DFT results

r2SCAN+rVV10 gives the etch step (*Si)GeH2(OH) → *SiH + GeH(OH)(g) (GeH(OH) leaving) on H-terminated Si(111) (one H per surface Si atom) (lateral cell size: 1.15 nm²) (remark: its k-points omit Γ, so the gap may be too wide) an E_LUMO of the reacted slab (E_vac = 0, any gas product removed) of -3.62 eV.
HSE06-D3(BJ)//r2SCAN+rVV10 predicts that the reaction O-AlEt2* + NH2 → O-AlEt(CH2CH2)* + NH3 (hydrogen abstraction by a radical; following O-H* + AlEt3 → O-AlEt2* + C2H6; the grafted Al is bonded to one O and one OH of the surface) on (101) face of α-cristobalite (SiO2) bearing 4.9 single silanols (≡Si–OH) per square nanometre (computational cell spanning 1.63 nm^2) has a post-reaction slab LUMO (vs. vacuum, any volatile product removed) of -1.44 eV.
r2SCAN+rVV10 gives the etch step (*Ge)3GeH + H2O(g) → (*Ge)3Ge(OH) + H2(g) (H2O replacing H) on H-terminated Ge(111) (one H per surface Ge atom) (lateral cell size: 1.25 nm²) (remark: its k-points omit Γ, so the gap may be too wide) an E_LUMO of the reacted slab (E_vac = 0, any gas product removed) of -3.27 eV.